First-principles data

Task: estimate the r²SCAN result for the Si-H pair (Si on Mo's site and interstitial H) in Mo (Im-3m) (108-site supercell, 2.89 Å apart, sharing 2 host neighbours, H beside 4 Mo).
Answer: shortest hydrogen-molybdenum distance 1.83 Å